Simulation summary

[DFT-r2SCAN] orthorhombic intermetallic Ta3NbW5 (Imm2, No. 44): density = 17.18 g/cm³, mean distance to the nearest neighbour = 2.758 Å, lattice constant a = 3.213 Å, lattice constant b = 9.671 Å, lattice constant c = 9.675 Å, mean distance from Nb to its 14 nearest neighbours = 2.988 Å
[DFT-HSE06] Ga5AlP4As2 (Cm), (010) surface, 17.5 Å film: surface energy = 0.7 J/m2
[PBEsol+D3(BJ)] trigonal calcium lanthanum selenide Ca2LaSe3 (P-3m1, No. 164), neutral La antisite on the Ca site, 24-atom supercell, referenced to the pure elements (remark: doubtful: it includes the strain energy of another functional's geometry): formation energy = 0.0 eV
[DFT-HSE06] orthorhombic intermetallic Ca3Zn2Cd2 (Immm, No. 71): longitudinal speed of sound in a polycrystal = 3.523 km/s, transverse speed of sound in a polycrystal = 1.942 km/s, elastic Debye temperature = 214.6 K
[DFT-r2SCAN] orthorhombic SrScPO (Pmc2_1, No. 26), neutral O interstitial, 32-atom supercell, referenced to the pure elements: formation energy = -2.7 eV
[r2SCAN+rVV10] monoclinic strontium tungsten oxide (C2/c, No. 15), Re substitutional on W, substituted fraction x = 1/4: net spin moment of the cell = 1 μB, largest spin moment on one atom = 0.413 μB
[vdW-DF3-opt2] trigonal zirconium titanium selenide Zr2TiSe6 (P-31m, No. 162): formation energy = -1.3 eV/atom
[DFT-PBEsol] orthorhombic intermetallic Fe6PdNi5(010) slab (Cmmm, No. 65), 15.9 Å slab: surface energy = 2.8 J/m2
[HSE12s] orthorhombic chromium carbide Cr3C(010) slab (Pnma, No. 62), 16.5 Å slab: density of states within about 0.2 eV of the Fermi level = 0.548 states/eV per atom
[DFT-PBEsol] Ti3N (R-3c), (10-10) surface, 4.4 Å film: computed band gap = 0.0 eV
[HISS] tetragonal yttrium copper phosphide YCu4P2(001) slab (P4_2/mnm, No. 136), 5.6 Å slab (remark: doubtful: it includes the strain energy of another functional's geometry): surface energy = 1.3 J/m2
[DFT-r2SCAN] tetragonal titanium vanadium germanide Ti2VGe2 (P4/mbm, No. 127): lattice constant a = 6.564 Å, lattice constant c = 3.546 Å
[DFT-r2SCAN] InGa4P4As (R3m), (11-20) surface, 5.9 Å film: electron affinity = 4.8 eV
[HSE12s] hexagonal intermetallic ZrRhGa(10-10) slab (P-62m, No. 189), 6.2 Å slab: density of states within about 0.2 eV of the Fermi level = 0.815 states/eV per atom
[AM05] rhombohedral intermetallic Mg2Ga(10-10) slab (R32, No. 155), 7.7 Å slab: density of states within about 0.2 eV of the Fermi level = 0.359 states/eV per atom
[r2SCAN+D3(BJ)] triclinic aluminum indium selenide AlIn2Se3 (P1, No. 1): mean electron effective mass = 0.16 m_e
[DFT-HSE06] orthorhombic PbSbO2I(100) slab (Cmcm, No. 63), 5.7 Å slab: surface energy = 0.3 J/m2
[HSE06+BSE] Ni2SeS3 (P-3m1), sheet, 1 layer: binding energy of the lowest direct exciton = 0.384 eV, energy of the lowest bright exciton = 1.065 eV
[DFT-PBEsol] Sc2Rh4ZnSn (R-3m), In substituting for Zn, 1 in 4: substitution energy = 0.0 eV
[DFT-r2SCAN] Mn4FeCo3Al4 (I4mm) (remark: doubtful: it relaxed to a cell whose proportions differ from the given one's by over 8%): bulk modulus = 109 GPa
[DFT-r2SCAN] monoclinic Sb2AsS2 (C2/m, No. 12), Ga substitutional on As, substituted fraction x = 1/6: computed widest gap near the Fermi level = 0.703 eV, computed gap between filled and empty levels = 0.703 eV
[DFT-PBEsol] tetragonal intermetallic Zr2CrZn(110) slab (P4/mmm, No. 123), 11.5 Å slab: surface energy = 1.9 J/m2
[optPBE-vdW] orthorhombic intermetallic CaMg5Pt6 (Cmmm, No. 65): density of states within about 0.4 eV of the Fermi level = 0.244 states/eV per atom
[WC] tetragonal intermetallic TiNb2Mo5 (I4/mmm, No. 139), Cr substitutional on Mo (next to 2 Mo, 4 Nb and 2 Ti), Cr doping level: 10% (remark: doubtful: the k-mesh, or the interpolation on it, may be too coarse): density of states within about 0.4 eV of the Fermi level = 0.835 states/eV per atom
[DFT-HSE06] rhombohedral lead aluminum tantalum oxide Pb2AlTaO6 (R-3, No. 148), Ge substitutional on Al, substituted fraction x = 1/4: computed widest gap near the Fermi level = 3.705 eV, computed gap between filled and empty levels = 0.000 eV
[vdW-DF2] Co5Ni2 (C2/m), (001) surface, 5.4 Å film: density of states within about 0.2 eV of the Fermi level = 1.283 states/eV per atom, spin polarisation near the Fermi level = -70.04 %, largest spin moment on one atom = 1.891 μB
[r2SCAN+SOC] SnGe3 (I-42d), In substituting for Sn, 1 in 8 (remark: doubtful: it includes the strain energy of another functional's geometry): substitution energy = 0.2 eV
[DFT-HSE06] orthorhombic intermetallic TiMo3(010) slab (Immm, No. 71), 6.6 Å slab: computed band gap = 0.0 eV
[HLE17] rhombohedral HgGa4As4S(11-20) slab (R3m, No. 160), 8.0 Å slab: computed smallest direct gap = 1.618 eV
[r2SCAN+rVV10] In2Al3GaAs4Sb2 (P1): volume = 26 Å³/atom
[optB88-vdW] BaMgAgGe2 (I-4m2): density of states within about 0.4 eV of the Fermi level = 0.268 states/eV per atom
[PET-OMat-S (machine-learned potential)] Mg2CdHgSe4 (Cm): bulk modulus = 44 GPa